Computed values

With DD-RSH-CAM with spin-orbit coupling, we obtain for orthorhombic Ag2S (Cmcm) a calculated DD-RSH-CAM minimum direct gap minus fundamental gap of 0.44 eV.

Calculations on Cs2K3AgAs2 (R-3m) with DD-RSH-CAM with spin-orbit coupling yield a calculated DD-RSH-CAM minimum direct gap minus fundamental gap of 0.16 eV.

Calculations on cubic BaSiF6 (F-43m) with DD-RSH-CAM with spin-orbit coupling yield a calculated DD-RSH-CAM minimum direct gap minus fundamental gap of 0.00 eV.

With DD-RSH-CAM with spin-orbit coupling, we obtain for tetragonal Rb2KBiBr6 (I4/m) a calculated DD-RSH-CAM minimum direct gap minus fundamental gap of 0.00 eV.